DFT results

the mean of r²SCAN and BEEF-vdW predicts that O adsorbed on monolayer Pd on Rh(111) under +3% strain has a O adsorption energy at 1/4 ML of -1.08 eV and an energy of swapping the top two layers under oxygen of -0.10 eV/atom.
kinetic Monte Carlo on the mean of r²SCAN and BEEF-vdW predicts that atomic oxygen on the V(110) surface following a 300 L O2 exposure at 250 K (remark: a bulk oxide is more stable) has an oxygen coverage of 1 ML.
HSE06 + SOC predicts that substitutional As on Si site 3 of plane 3, with 4 Si nearest neighbors, in sample 4 of an amorphous Ni0.50Si0.50 contact to Si has a segregation energy from the bulk of -0.77 eV and a shift of the electron barrier of -0.826 eV.
BEEF-vdW (VASP) gives oxygen adsorbed on Re(0001) strained by +9% a O adsorption energy at 1/4 ML of -3.66 eV, a O adsorption energy from 1/4 to 1/2 ML of -3.53 eV and a O adsorption energy from 1/2 to 1 ML of -3.12 eV.
r²SCAN predicts that a (11-22) grain boundary in Ru with C for its tight atom has an excess volume of 0.655 Å and a specific resistance of 0.896 fΩ m².
CCSD(T) at the basis limit gives the loss of SiF2 from F2(H3SiO)Si–SiF3 a barrier of 2.074 eV and a reaction energy of 1.127 eV.
r²SCAN gives a Σ11(113) Ir GB with S inserted interstitially at position 1 an excess volume of 1.19 Å and a specific resistance of 0.666 fΩ m².
HSE06 gives the phosphorus jump along O–Si(IV)–CH2, with the CH2 group replacing oxygen, at the interface between Si(111) and SiO2 (site 36 of model A, Si–O–Si angles of 159° and 132°) an energy change in the hop of 0.06 eV and a migration barrier of 2.90 eV.